Task: estimate the HSE06 result for orthorhombic Ni2B [Pnma] (remark: doubtful: it includes the strain energy of another functional's geometry).
Answer: formation energy -0.19 eV/atom
Experimentally, Ni2B (tetragonal, I4/mcm) has a formation enthalpy of -63.8 kJ/mol (298 K).

Task: estimate the r²SCAN+D3(BJ) result for tetragonal Pt12PdIn3 [P4/mmm].
Answer: density of states within about 0.4 eV of the Fermi level 0.789 states/eV per atom

Q: What does r²SCAN+SOC give for the (101) surface of Hf4MoPd [P4/mmm] (9.4 Å film)?
A: The density of states within about 0.2 eV of the Fermi level is 1.203 states/eV per atom.

Task: estimate the r²SCAN result for CuInSn [R-3m].
Answer: lattice constant a 4.493 Å and lattice constant c 22.00 Å

Task: estimate the GGA-PBEsol result for Ni_Cu in tetragonal TiIr2Cu [P4/mmm] (site fraction 1/8).
Answer: density of states within about 0.4 eV of the Fermi level 0.720 states/eV per atom

Task: estimate the HSE06 result for the (11-20) surface of TaMo2CN2 [P-6m2] (5.8 Å film).
Answer: density of states within about 0.2 eV of the Fermi level 0.410 states/eV per atom

Q: What does HSE06 give for the tetragonal Hf3Si2(1 0 1) surface [P4/mbm] (d_slab = 9.6 Å)?
A: The computed band gap is 0.00 eV.

Task: estimate the HSE06 result for neutral Sb_Pd (12-fold site) in trigonal Pd6Sb2P [P31m] (supercell size: 27 atoms, reference: pure elements) (remark: doubtful: it includes the strain energy of another functional's geometry).
Answer: formation energy 1.61 eV

Task: estimate the LDA result for neutral V_Ba in orthorhombic BaSi [Pnma] (supercell size: 32 atoms).
Answer: density of states within about 0.4 eV of the Fermi level 0.483 states/eV per atom

Q: What does HSE06 give for a (101) film of La3Ti2N6 (about 8 Å thick (on the ordered crystal's own axes), with Cr for the outermost Ti)?
A: The magnetic moment is 0.09 μB/atom.

Task: estimate the HSE06 result for the (0001) surface of Au6GeBi2 [P-3m1] (17.4 Å film).
Answer: computed band gap 0.00 eV

Task: estimate the GGA-PBEsol result for monoclinic GdScO3 [P21/m] (remark: doubtful).
Answer: hole mass (harmonic mean over directions) 3.820 m_e

Task: estimate the SevenNet-0 (machine-learned potential) result for N_C in hexagonal Zr3C2S [P63/mmc] (site fraction 1/16).
Answer: substitution energy -1.43 eV

Task: estimate the HSE06 result for the monoclinic Pb4O2SBr2(0 1 0) surface [C2/m] (d_slab = 6.1 Å).
Answer: electron affinity 3.21 eV

Q: What does HSE06 give for TaIrSi [Pnma]?
A: The computed band gap is 0.00 eV.

Task: estimate the LDA result for CdZn3S2Te2 [P3m1] (remark: doubtful: the gap is so narrow that the bands may be inverted).
Answer: hole mass (harmonic mean over directions) 0.153 m_e

Q: What does WC give for the monoclinic Sc2Te3(0 1 0) surface [P21/m] (d_slab = 10.1 Å) (remark: doubtful: it includes the strain energy of another functional's geometry)?
A: The surface energy is 0.66 J/m2.

Q: What does SevenNet-l3i5 (machine-learned potential) give for neutral V_Ta in tetragonal BaCaTa2O6 [P4/mmm] (supercell size: 40 atoms, reference: pure elements)?
A: The formation energy is -1.13 eV.

Task: estimate the HSE06 result for Hg_Zn in tetragonal CaZnIn5 [P4/mmm] (site fraction 1/4).
Answer: density of states within about 0.4 eV of the Fermi level 0.367 states/eV per atom

Q: What does HSE06 give for substitutional vanadium on the Mo site in monoclinic SrMoO4 [P21/c] (site fraction 1/4)?
A: The computed widest gap near the Fermi level is 3.292 eV, the computed gap between filled and empty levels is 2.406 eV, the net spin moment of the cell is 1 μB and the largest spin moment on one atom is 0.778 μB.

Q: What does r²SCAN give for monoclinic Sr4Mg3Zn2 [C2/m]?
A: The formation energy is -0.09 eV/atom.

Task: estimate the GGA-PBEsol result for Ta_Sn in chalcopyrite ZnSnP2 [I-42d] (site fraction 1/8).
Answer: net spin moment of the cell 0.926 μB and largest spin moment on one atom 0.418 μB

Task: estimate the r²SCAN result for the tetragonal PbTe3(1 0 0) surface [P4/nmm] (d_slab = 11.2 Å).
Answer: work function 4.41 eV

Task: estimate the HSEsol result for ullmannite-type IrSbSe.
Answer: onset of strong absorption (10 per μm) 2.304 eV, reflectance at 589 nm 43.13 %, refractive index at 589 nm 4.820, extinction coefficient at 589 nm 0.179, refractive index at 193 nm 1.918 and extinction coefficient at 193 nm 2.554